Simulation summary

ZnIn4P4S (R3m) by SCAN (remark: doubtful: it includes the strain energy of another functional's geometry) -> ΔHf -0.42 eV atom⁻¹